DFT results

At the LC-ωPBE-D3(BJ)/SMD//B3LYP-D4 with no outer waters level, the aqueous equilibrium [Co(H2O)6]³⁺ + C6H5O7³⁻ ⇌ [Co(C6H5O7)(H2O)3] + 3 H2O (ligand, in any protonation state: citrate) (remark: the same calculation in ωB97M-V/SMD missed its lab check; the method's mean absolute error on like measurements is 8.8 log units) shows a log10 of the complex formation constant at 25 °C of 48.1.
At the ωB97M-V/C-PCM//B3LYP-D4 with no outer waters level, the aqueous equilibrium [Mn(H2O)6]²⁺ + C3H2O4²⁻ ⇌ [Mn(C3H2O4)(H2O)4] + 2 H2O (ligand, in any protonation state: malonate) (remark: the same calculation in ωB97M-V/SMD missed its lab check) shows a log10 of the complex formation constant at 25 °C of 18.9.
According to ωB97M-V/SMD//B3LYP-D4 with no outer waters, the reaction [Fe(C3H4N2)(H2O)5]³⁺ + C3H4N2 ⇌ [Fe(C3H4N2)2(H2O)4]³⁺ + H2O in aqueous solution (ligand, in any protonation state: pyrazole) (remark: this method missed its lab check; the method's mean absolute error on like measurements is 8.1 log units) has a log10 of the complex formation constant at 25 °C of 2.9 and a ΔG°_rxn(25 °C) of -16.6 kJ/mol.
At the PBE0-D3(BJ)/SMD//B3LYP-D4 with no outer waters level, the aqueous equilibrium [In(H2O)6]³⁺ + NH2OH ⇌ [In(NH2OH)(H2O)5]³⁺ + H2O (ligand, in any protonation state: hydroxylamine) (remark: the same calculation in ωB97M-V/SMD missed its lab check; the method's mean absolute error on like measurements is 8.8 log units) shows a log10 of the complex formation constant at 25 °C of 4.3.
At the LC-ωPBE-D3(BJ)/SMD//B3LYP-D4 with no outer waters level, the aqueous equilibrium [RuF4(H2O)2]⁻ + F⁻ ⇌ [RuF5(H2O)]²⁻ + H2O (remark: the same calculation in ωB97M-V/SMD missed its lab check; the method's mean absolute error on like measurements is 8.8 log units) shows a log10 of the complex formation constant at 25 °C of 6.6.
According to DLPNO-CCSD(T)/CBS//B3LYP-D4 plus ωB97M-V/SMD solvation with no outer waters, the reaction of [Al(H2O)6]³⁺ with C2H3O2⁻ in water to give [Al(C2H3O2)(H2O)5]²⁺ and H2O (ligand, in any protonation state: acetate) (remark: the same calculation in ωB97M-V/SMD missed its lab check; the method's mean absolute error on like measurements is 9.5 log units) has a log10 of the complex formation constant at 25 °C of 13.7.
According to r2SCAN-D4/SMD//B3LYP-D4 with 12 explicit outer waters, the ligand exchange reaction [Fe(H2O)6]²⁺ + C6H5N3 → [Fe(C6H5N3)(H2O)5]²⁺ + H2O in water (ligand, in any protonation state: benzotriazole) (remark: the same calculation in ωB97M-V/SMD missed its lab check; the method's mean absolute error on like measurements is 1.9 log units) has a log10 of the complex formation constant at 25 °C of 0.8.
At the ωB97M-V/C-PCM//B3LYP-D4 with no outer waters level, the aqueous complexation of [Sr(H2O)9]²⁺ by C6H5O7³⁻ yielding [Sr(C6H5O7)(H2O)5]⁻ plus 4 H2O (ligand, in any protonation state: citrate) (remark: the same calculation in ωB97M-V/SMD missed its lab check) shows a log10 of the complex formation constant at 25 °C of 17.1.
According to ωB97M-V/SMD//B3LYP-D4 with 12 explicit outer waters, the reaction of [Ru(H2O)6]³⁺ with NO3⁻ in water to give [Ru(NO3)(H2O)5]²⁺ and H2O (ligand, in any protonation state: nitrate) (remark: this method missed its lab check; the method's mean absolute error on like measurements is 1.8 log units) has a log10 of the complex formation constant at 25 °C of 1.5 and a ΔG°_rxn(25 °C) of -8.6 kJ/mol.
According to PBE0-D3(BJ)/SMD//B3LYP-D4 with 12 explicit outer waters, the reaction of [In(H2O)6]³⁺ with C2H3N4⁻ in water to give [In(C2H4N4)(OH)(H2O)4]²⁺ and H2O (ligand, in any protonation state: 3-amino-1,2,4-triazole) (remark: the same calculation in ωB97M-V/SMD missed its lab check; the method's mean absolute error on like measurements is 2.2 log units) has a log10 of the complex formation constant at 25 °C of 11.8.
At the ωB97M-V/C-PCM//B3LYP-D4 with no outer waters level, the aqueous equilibrium [Cu(H2O)4]⁺ + C3H3NS ⇌ [Cu(C3H3NS)(H2O)3]⁺ + H2O (ligand, in any protonation state: thiazole) (remark: the same calculation in ωB97M-V/SMD missed its lab check) shows a log10 of the complex formation constant at 25 °C of 3.6.
At the PBE0-D3(BJ)/SMD//B3LYP-D4 with 12 explicit outer waters level, the reaction of [Cr(H2O)6]³⁺ with C2H3O2⁻ in water to give [Cr(C2H3O2)(H2O)5]²⁺ and H2O (ligand, in any protonation state: acetate) (remark: the same calculation in ωB97M-V/SMD missed its lab check; the method's mean absolute error on like measurements is 2.2 log units) shows a log10 of the complex formation constant at 25 °C of 5.1.
According to r2SCAN-D4/SMD//B3LYP-D4 with 12 explicit outer waters, the aqueous equilibrium [Ru(H2O)6]³⁺ + C6H5O7³⁻ ⇌ [Ru(C6H5O7)(H2O)3] + 3 H2O (ligand, in any protonation state: citrate) (remark: the same calculation in ωB97M-V/SMD missed its lab check; the method's mean absolute error on like measurements is 1.9 log units) has a log10 of the complex formation constant at 25 °C of 23.5.
According to LC-ωPBE-D3(BJ)/SMD//B3LYP-D4 with no outer waters, the reaction of [Fe(H2O)6]³⁺ with C5H8NO2⁻ in water to give [Fe(C5H9NO2)(OH)(H2O)4]²⁺ and H2O (ligand, in any protonation state: L-prolinate) (remark: the same calculation in ωB97M-V/SMD missed its lab check; the method's mean absolute error on like measurements is 8.8 log units) has a log10 of the complex formation constant at 25 °C of 27.0.
According to LC-ωPBE-D3(BJ)/SMD//B3LYP-D4 with no outer waters, the aqueous equilibrium [Cu(H2O)4]⁺ + SO4²⁻ ⇌ [Cu(SO4)(H2O)3]⁻ + H2O (ligand, in any protonation state: sulfate) (remark: the same calculation in ωB97M-V/SMD missed its lab check; the method's mean absolute error on like measurements is 8.8 log units) has a log10 of the complex formation constant at 25 °C of 6.8.
At the PBE0-D3(BJ)/SMD//B3LYP-D4 with 12 explicit outer waters level, the substitution equilibrium [In(H2O)6]³⁺ + F⁻ ⇄ [InF(H2O)5]²⁺ + H2O in aqueous medium (remark: the same calculation in ωB97M-V/SMD missed its lab check; the method's mean absolute error on like measurements is 2.2 log units) shows a log10 of the complex formation constant at 25 °C of 4.9.
According to LC-ωPBE-D3(BJ)/SMD//B3LYP-D4 with no outer waters, the reaction [Au(H2O)4]³⁺ + C3H4N2 ⇌ [Au(C3H4N2)(H2O)3]³⁺ + H2O in aqueous solution (ligand, in any protonation state: pyrazole) (remark: the same calculation in ωB97M-V/SMD missed its lab check; the method's mean absolute error on like measurements is 8.8 log units) has a log10 of the complex formation constant at 25 °C of 17.5.
At the ωB97M-V/C-PCM//B3LYP-D4 with no outer waters level, the reaction of [Ga(H2O)6]³⁺ with C2H2N3⁻ in water to give [Ga(C2H3N3)(OH)(H2O)4]²⁺ and H2O (ligand, in any protonation state: 1,2,3-triazole) (remark: the same calculation in ωB97M-V/SMD missed its lab check) shows a log10 of the complex formation constant at 25 °C of 26.7.
According to ωB97M-V/SMD//B3LYP-D4 with no outer waters, the formation of [IrCl6]³⁻ and H2O from [IrCl5(H2O)]²⁻ and Cl⁻ in aqueous solution (remark: this method missed its lab check; the method's mean absolute error on like measurements is 8.1 log units) has a log10 of the complex formation constant at 25 °C of -0.6 and a ΔG°_rxn(25 °C) of 3.4 kJ/mol.
At the DLPNO-CCSD(T)/CBS//B3LYP-D4 plus ωB97M-V/SMD solvation with no outer waters level, the aqueous equilibrium [Pd(H2O)4]²⁺ + C3H2O4²⁻ ⇌ [Pd(C3H2O4)(H2O)2] + 2 H2O (ligand, in any protonation state: malonate) (remark: the same calculation in ωB97M-V/SMD missed its lab check; the method's mean absolute error on like measurements is 9.5 log units) shows a log10 of the complex formation constant at 25 °C of 28.5.
According to ωB97M-V/SMD//B3LYP-D4 with 12 explicit outer waters, the aqueous equilibrium [Pb(H2O)6]²⁺ + C3H4N2 ⇌ [Pb(C3H4N2)(H2O)3]²⁺ + 3 H2O (ligand, in any protonation state: imidazole) (remark: this method missed its lab check; the method's mean absolute error on like measurements is 1.8 log units) has a log10 of the complex formation constant at 25 °C of 3.4 and a ΔG°_rxn(25 °C) of -19.7 kJ/mol.
At the ωB97M-V/SMD//B3LYP-D4 with no outer waters level, the conversion of [Mg(H2O)6]²⁺ to dissolved [Mg(C3H2O4)(H2O)4] in water with uptake of one C3H2O4²⁻ and loss of 2 H2O (ligand, in any protonation state: malonate) (remark: this method missed its lab check; the method's mean absolute error on like measurements is 8.1 log units) shows a log10 of the complex formation constant at 25 °C of 11.5 and a ΔG°_rxn(25 °C) of -65.5 kJ/mol.
According to DLPNO-CCSD(T)/CBS//B3LYP-D4 plus ωB97M-V/SMD solvation with no outer waters, the complexation reaction [In(H2O)6]³⁺ + C6H4O2²⁻ = [In(C6H4O2)(H2O)4]⁺ + 2 H2O in water (ligand, in any protonation state: catecholate) (remark: the same calculation in ωB97M-V/SMD missed its lab check; the method's mean absolute error on like measurements is 9.5 log units) has a log10 of the complex formation constant at 25 °C of 40.3.
At the ωB97M-V/SMD//B3LYP-D4 with no outer waters level, the aqueous equilibrium [Ce(H2O)8]³⁺ + C6H5O7³⁻ ⇌ [Ce(C6H5O7)(H2O)6] + 2 H2O (ligand, in any protonation state: citrate) (remark: this method missed its lab check; the method's mean absolute error on like measurements is 8.1 log units) shows a log10 of the complex formation constant at 25 °C of 19.8 and a ΔG°_rxn(25 °C) of -113.0 kJ/mol.